Q: What does ωB97M-V//ωB97X-D3(BJ) give for the gas-phase dissociation GeMe(OH)2⁺ → Ge(OH)2 + CH3⁺ (remark: not checked against measurements)?
A: The ΔE_diss(0 K) is 3.76 eV.

Task: estimate the ωB97M-V//ωB97X-D3(BJ) result for bond cleavage in isolated GeF2(NH2)2⁻ giving GeF2(NH2)⁻ + NH2 (remark: not checked against measurements).
Answer: ΔE_diss(0 K) 1.12 eV

Task: estimate the ωB97M-V//ωB97X-D3(BJ) result for the gas-phase dissociation GeH2(C2H4)⁺ → GeH2⁺ (as loosely held pieces) + C2H4 (remark: not checked against measurements).
Answer: ΔE_diss(0 K) 1.61 eV

Task: estimate the ωB97M-V//ωB97X-D3(BJ) result for the gas-phase dissociation Mo(cod)(CO)4⁺ → Mo(cod)(CO)3⁺ + CO (cod: 1,5-cyclooctadiene) (remark: not checked against measurements; far from the other functionals).
Answer: ΔE_diss(0 K) 1.32 eV

Task: estimate the ωB97M-V//ωB97X-D3(BJ) result for the gas-phase dissociation Mo(NtBu)H2⁺ → MoH2⁺ (rearranged) + NtBu (remark: not checked against measurements; unsure, as CCSD(T) disagrees).
Answer: ΔE_diss(0 K) 4.54 eV

Q: What does ωB97M-V//ωB97X-D3(BJ) give for the gas-phase dissociation WO2(OiPr)2⁺ → WO2(OiPr)⁺ + OiPr (remark: not checked against measurements)?
A: The ΔE_diss(0 K) is 3.63 eV.

Q: What does ωB97M-V//ωB97X-D3(BJ) give for the gas-phase dissociation CF3CH2⁻ → CF3⁻ + CH2 (parent molecule: 2,2,2-trifluoroethyl radical) (remark: not checked against measurements)?
A: The ΔE_diss(0 K) is 4.29 eV.

Task: estimate the ωB97M-V//ωB97X-D3(BJ) result for the reaction InF(OH)⁺(g) → InF(g) + OH⁺(g) (remark: not checked against measurements).
Answer: ΔE_diss(0 K) 6.15 eV

Q: What does ωB97M-V//ωB97X-D3(BJ) give for bond scission of CdH⁺ in vacuum leading to separated Cd⁺ and H (remark: not checked against measurements)?
A: The ΔE_diss(0 K) is 2.13 eV.

Q: What does ωB97M-V//ωB97X-D3(BJ) give for the gas-phase dissociation Ni(CO)3(NCMe)⁺ → Ni(CO)3⁺ + MeCN (NCMe: acetonitrile) (remark: not checked against measurements; far from the other functionals; the double hybrid and the other functionals disagree)?
A: The ΔE_diss(0 K) is 1.61 eV.

Task: estimate the ωB97M-V//ωB97X-D3(BJ) result for the gas-phase O-loss channel [TeO2]⁺ → [TeO]⁺ + O (remark: not checked against measurements).
Answer: ΔE_diss(0 K) 2.20 eV

Q: What does ωB97M-V//ωB97X-D3(BJ) give for the gas-phase dissociation InBr3(py)⁺ → InBr2(py) + Br⁺ (py: pyridine) (remark: not checked against measurements)?
A: The ΔE_diss(0 K) is 6.11 eV.

Q: What does ωB97M-V//ωB97X-D3(BJ) give for the gas-phase dissociation MoO2Cl(OMe)⁻ → MoOCl(OMe) + O⁻ (remark: not checked against measurements; unsure, as CCSD(T) disagrees)?
A: The ΔE_diss(0 K) is 6.64 eV.

Q: What does ωB97M-V//ωB97X-D3(BJ) give for the gas-phase dissociation GeH2(NHMe2)⁻ (in loosely held pieces) → GeH(NHMe2)⁻ (as loosely held pieces) + H (remark: not checked against measurements)?
A: The ΔE_diss(0 K) is 2.88 eV.

Task: estimate the ωB97M-V//ωB97X-D3(BJ) result for the gas-phase dissociation TaMe4⁻ → TaMe3 + CH3⁻ (remark: not checked against measurements; a ground state's spin is unsure; spin-contaminated).
Answer: ΔE_diss(0 K) 3.19 eV

Q: What does ωB97M-V//ωB97X-D3(BJ) give for the dissociation of GaH2(OH2)⁺ into GaH2⁺ and H2O in the gas phase (remark: not checked against measurements)?
A: The ΔE_diss(0 K) is 1.58 eV.